K2NiRh3F12 in R-3m, #166 by r2SCAN+U → nearest neighbours (Rh–F) 1.98 Å, nearest neighbours (Ni–F) 1.99 Å, nearest neighbours (K–F) 2.80 Å
Ba4Mg3H14 in P-62m, #189 by r2SCAN → distance to the next valence band 0.78 eV
Au8ZnAl2 in C2/m, #12 by r2SCAN → absorption of a small sphere in water (400 to 700 nm) 14 μm²/μm³, absorption of a small sphere in water (700 to 1350 nm) 2.9 μm²/μm³
Rb2PdI2Cl2 in Pmm2, #25 by r2SCAN+rVV10 → electron density of states mass 1.2 m_e, effective density of conduction states at 300 K 3.2e+19 per cm³, distance to the next conduction band 4.06 eV, hole mass 2.2 m_e, hole density of states mass 3.6 m_e, effective density of valence states at 300 K 1.7e+20 per cm³
Cu2MgMn3O8 in P4_332, #212 by r2SCAN+U → net moment 0.64 μB/atom; vs lab value: CuMg0.5Mn1.5O4 (alloy, spinel, Fd-3m): saturation moment per atom = 0.399 μB (4.2 K, treated at 900 C in O2, furnace cooled)
Ni2CuBi4 in Cmcm by r2SCAN+rVV10 → density 10.6 g/cm³
Li6CoOF6 in C2/m, #12 by r2SCAN+U → mean Bader basin volume (Li) 2.8 Å³, mean Bader basin volume (Co) 8.8 Å³, mean Bader basin volume (O) 12.0 Å³, mean Bader basin volume (F) 13.3 Å³
CaHgF5 in C2/c, #15 by r2SCAN → sizes of spin moments (with spin-orbit coupling, Hg) 0.33 μB, sizes of spin moments (with spin-orbit coupling, F) 0.11 μB